ordered Cd₀.₅Hg₀.₅Te (P2₁/c), neutral Cd vacancy, pure-element reservoirs, 32-atom supercell by MACE-MPA-0 (machine-learned potential) (remark: doubtful: it includes the strain energy of another functional's geometry) -> formation enthalpy 1.94 eV
titanium gallium carbide (Ti₈GaC₄) (I4/m), neutral C self-interstitial, pure-element reservoirs, 26-atom supercell by LDA (remark: doubtful: it includes the strain energy of another functional's geometry) -> formation enthalpy -0.48 eV
NbRhPtZn (I-4m2), neutral H interstitial, 32-atom cell, from the pure elements by HSE06 (remark: doubtful: it includes the strain energy of another functional's geometry) -> formation enthalpy 0.70 eV
potassium molybdenum arsenide (K₂Mo₃As₃) (P-6m2), neutral interstitial H, pure-element reservoirs, 32-atom supercell by PBEsol -> formation enthalpy -0.78 eV
hafnium tungsten titanium carbide (HfWTi₃C₅) (R3m), neutral Ti vacancy (site 3 of 3), pure-element reservoirs, 40-atom supercell by PBEsol -> formation enthalpy 9.30 eV
Ba-Sr-Ga-Al compound Ba₄SrGaAl₅ (P-6m2), neutral Ba vacancy (14-fold site), pure-element reservoirs, 33-atom supercell by PET-OMat-S (machine-learned potential) -> formation enthalpy 1.37 eV
CaBe2Ge2-type YIr₂Si₂, neutral Si vacancy (5-fold site), pure-element reservoirs, 30-atom supercell by r2SCAN (remark: doubtful: it includes the strain energy of another functional's geometry) -> formation enthalpy 3.94 eV
uranium bismuth telluride (UBiTe) (P4/nmm), neutral Bi-on-U antisite defect, pure-element reservoirs, 24-atom supercell by r2SCAN (remark: doubtful: it includes the strain energy of another functional's geometry) -> formation enthalpy 2.64 eV
Ta-Mn-Ga compound TaMnGa₂ (P4/mmm), neutral Mn-on-Ga antisite defect, pure-element reservoirs, 32-atom supercell by r2SCAN -> formation enthalpy 0.38 eV
Ti-Ni-Cu compound TiNi₂Cu (P4/mmm), neutral Ni-on-Cu antisite defect, pure-element reservoirs, 32-atom supercell by PET-OMat-S (machine-learned potential) -> formation enthalpy -0.10 eV
magnesium cadmium zinc telluride (Mg₂CdZnTe₄) (Amm2), neutral Te vacancy (next to 1 Cd, 2 Mg and 1 Zn), pure-element reservoirs, 48-atom supercell by PET-OMat-S (machine-learned potential) -> formation enthalpy 2.73 eV
Ca-Ga-Al compound Ca₂Ga₂Al₅ (P4/mmm), neutral Al vacancy (12-fold site), pure-element reservoirs, 36-atom supercell by LDA -> formation enthalpy 0.53 eV
tantalum nickel silicide (TaNiSi) (P-62m), neutral Ta vacancy, pure-element reservoirs, 27-atom supercell by r2SCAN -> formation enthalpy 1.40 eV
SnHf2MoS8 (C2/m), neutral Li interstitial, 24-atom cell, from the pure elements by PBEsol -> formation enthalpy -2.40 eV
Ru-Ir compound RuIr₃ (Pm-3m), neutral interstitial B, supercell of 32 atoms, under ruthenium-rich conditions by r²SCAN+SOC (remark: doubtful: it includes the strain energy of another functional's geometry) -> formation enthalpy 0.89 eV
La-Au-In compound La₃Au₈In₃ (P-1), neutral Au vacancy (5-fold site), pure-element reservoirs, 28-atom supercell by HSE06 (remark: doubtful: it includes the strain energy of another functional's geometry) -> formation enthalpy 0.79 eV
potassium cadmium lead oxide (K₂CdPbO₄) (P2/m), neutral K vacancy (site 2 of 2), pure-element reservoirs, 32-atom supercell by HSE06 (remark: doubtful: it includes the strain energy of another functional's geometry) -> formation enthalpy 3.66 eV
titanium aluminum phosphide (Ti₆Al₂P) (P-62m), neutral Ti vacancy (13-fold site), pure-element reservoirs, 54-atom supercell by HSE06 (remark: doubtful: it includes the strain energy of another functional's geometry) -> formation enthalpy 3.07 eV
InGa2AlSb4 (P-42m), neutral In vacancy, 32-atom cell, from the pure elements by PET-OMAD-S (machine-learned potential) -> formation enthalpy 2.07 eV
Ba-Rh-Au compound Ba₅RhAu₂ (Pbam), neutral Ba vacancy (next to 2 Rh), pure-element reservoirs, 32-atom supercell by SevenNet-0 (machine-learned potential) -> formation enthalpy 1.37 eV
Sb3Se4 (R-3m), neutral Se vacancy (6-fold site), 49-atom cell, Se-rich by TM (remark: doubtful: it includes the strain energy of another functional's geometry) -> formation enthalpy -0.94 eV
lanthanum lead antimonide (La₅Pb₃Sb) (P6₃/mcm), neutral La vacancy (7-fold site), pure-element reservoirs, 36-atom supercell by PET-OMAD-S (machine-learned potential) -> formation enthalpy 2.18 eV
tantalum niobium vanadium carbide (Ta₄Nb₃VC₈) (P2/m), neutral Ta vacancy (site 1 of 3), pure-element reservoirs, 32-atom supercell by SCAN+rVV10 (remark: doubtful: it includes the strain energy of another functional's geometry) -> formation enthalpy 4.16 eV
Ni-Ag-Al compound NiAgAl₂ (P4/mmm), neutral Ni-on-Al antisite defect, pure-element reservoirs, 32-atom supercell by HSE06 (remark: doubtful: it includes the strain energy of another functional's geometry) -> formation enthalpy 0.40 eV